| compound | space group | system | method | remark | isotropic ²⁷Al hyperfine coupling a [MHz] | axial ²⁷Al hyperfine coupling b (A∥ = a + 2b) [MHz] |
|---|---|---|---|---|---|---|
| wurtzite AlN | P63mc | Ca on Al's site next to Mg on Al's site, charge -1, spin 1/2, about Cs symmetry, nucleus: Al with 4 N at 1.89 Å, 4.15 Å from the atom with the most spin, mean of 2 alike | PBEsol on HSE06 geometries | the isotropic part lacks core polarization | 0.53 | 0.21 |